Calculated properties

## 3C-SiC, Li-on-C substitution (Li_C), charge state +3, Li relaxed off-center, resembling an interstitial–vacancy pair, free-carrier scattering neglected
PBEsol (partly with r2SCAN force constants) + T-matrix and Boltzmann transport results
remark: the same calculation in r2SCAN missed its lab check on dopants that give free carriers; the defect's scattering is probably a little low; may not be converged in the phonon mesh; from a small supercell, whose images affect the defect strongly
lattice heat conductivity for 1 × 10¹⁷ defects per cubic centimetre at 300 K: 480 W m-1 K-1
lattice thermal conductivity at 300 K for a defect concentration of 1 × 10¹⁸ cm⁻³: 460 W m-1 K-1
κ_lat(300 K) at a defect concentration of 1×10¹⁹ cm⁻³: 361 W m-1 K-1
phonon thermal conductivity at 300 K and a defect density of 1 × 10²⁰ cm⁻³: 192 W m-1 K-1